Calculated properties

DD-PBE0 on HSE06 geometries gives Cd on Ga's site next to Sc on Ga's site in wurtzite GaN (P63mc) (charge 0, spin 1/2, about Cs symmetry, nucleus: Cd with 4 N at 2.14 to 2.28 Å, part of the defect, 2.28 Å from the atom with the most spin) (remark: the isotropic part lacks core polarization) an A_iso(¹¹¹Cd) of 381 MHz and an axial hyperfine parameter b of ¹¹¹Cd (defined by A∥ = a + 2b) of -45.1 MHz.